DFT results

At the optB86b-vdW on r²SCAN geometries level, solute Sn atoms in Si3Ti5 in P6_3/mcm (rich limits from the elemental reference phases or the onset of spontaneous vacancy formation, neglecting secondary compound phases) (remark: not checked against measurements; this route is in doubt) shows an equilibrium activation energy of diffusion as an interstitial, from its most stable site (Ti-rich) of 4.31 eV and an equilibrium activation energy of diffusion as an interstitial, from its most stable site (Si-rich) of 2.89 eV.
According to PBEsol, the band of the rock of CH3 bonded to Si (mixed with the wag of SiH2 bonded to C and Ge; the higher in wavenumber of 2 such; 2 modes per cell) at the reacting site after the step SiH3CH3(g) → SiH2CH3* + H* (at the two atoms of one dimer (bare Ge and bare Ge)) on otherwise H-covered Si(001)-2×1 (2.4 nm² cell) (remark: the product may have lower forms) has a harmonic wavenumber (intensity-weighted mean) of 822 cm-1.
At the r²SCAN+rVV10 level, one Au atom on a free-standing GaSe monolayer missing one Se atom from its upper face (at its adsorption site for approach from above, sheet supercell of 63 atoms) shows a highest filled level relative to the vacuum (on the atom's side) of -4.43 eV and a lowest empty level relative to the vacuum (on the atom's side) of -3.91 eV.
According to DD-PBE0 on HSE06 geometries, the F_{i}–F_{i} pair in 4H-CSi (4H polytype, charge -1, spin 1/2, about Cs symmetry, nucleus: C with 3 Si at 1.81 to 1.86 Å, with the most spin) (remark: this charge is never the stable one) has an isotropic ¹³C hyperfine coupling a of 75.0 MHz, an axial ¹³C hyperfine coupling b (A∥ = a + 2b) of 68.4 MHz and a net spin on the atom (in its Voronoi cell) of 0.692 electrons.
According to r²SCAN on HSE06 geometries, the N_{O}–H_{i} pair in monoclinic HfO2 in P2_1/c (charge +1, spin 1/2, on the O site with 3 Hf at a mean 2.08 Å, about C1 symmetry, nucleus: O with 3 Hf at 2.05 to 2.16 Å, 2.5 Å from the atom with the most spin) (remark: this charge is never the stable one) has a net spin on the atom (in its Voronoi cell) of 0.111 electrons.
At the rev-vdW-DF2 level, CCHCHC(C)O on the (211) surface of rhodium (remark: this method missed its lab check) shows a formation energy (against CH4(g), H2O(g) and H2(g)) of 4.90 eV.
At the PBEsol level, perovskite SrTiO3:Mg,W (1 Mg_Ti + 1 W_Ti per 4 f.u.) (lowest in energy of the arrangements tried, relaxed to σij = 0, P-1 space group) (remark: not checked against measurements) shows a lowest zone-center optical phonon (20-atom cell, no LO-TO splitting) of 34 cm-1 and a highest zone-center optical phonon (20-atom cell, no LO-TO splitting) of 852 cm-1.
At the rev-vdW-DF2 level, breakdown of SiH3N(CH3)2 already adsorbed on Co/Si-terminated CoSi(100) into N(CH3)2* and SiH3* (remark: it probably has a faster way to split) shows a N-Si distance in the transition state (breaking bond) of 2.64 Å, a magnitude of the transition state's imaginary frequency (rigid slab) of 22 cm-1, a net Bader charge on the adsorbate in the transition state of -0.38 e and a zero-point correction to the forward barrier of -0.05 eV.